First-principles data

Formula & System & Theory & Remark & Change in adsorption energy from the clean surface (positive if weaker) [eV] \\
\hline
Ni(Me-amd)2 adsorbed on Al/Ni-terminated NiAl(110) precovered with 2.4 Me-amd per nm² & 1.64 nm² cell, Me-amd: N,N'-dimethylacetamidinate & optB88-vdW//rev-vdW-DF2 & the same calculation in rev-vdW-DF2 missed its lab check on clean surfaces; an adsorbed state may be short-lived; it binds differently on the clean surface & 1.64 \\